Simulation summary

InGaZnO4 with an amorphous structure, In atom (bonded to 5 O; 2.80 Å from the defect) at an O vacancy with one H 2.7 Å away (charge -1; as H on metal; the missing O was bonded to 1 In and 2 Zn; the metals nearest to the vacant site are Zn at 1.2 Å, Zn at 1.8 Å, In at 2.3 Å, Ga at 2.9 Å and Ga at 2.9 Å) by r²SCAN (remark: not checked against measurements; a learned potential made the glass; metals trap two of the electrons, and in HSE06 such forms are almost never as stable as charge +1; without the cell's charged background, about 0.2 eV higher per unit of positive charge; with the core hole its sign may differ) → initial-state In 1s binding-energy shift (relative to its element's mean in the defect-free film) -0.11 eV, initial-state In 1s binding-energy shift (relative to the same atom without the defect) -0.07 eV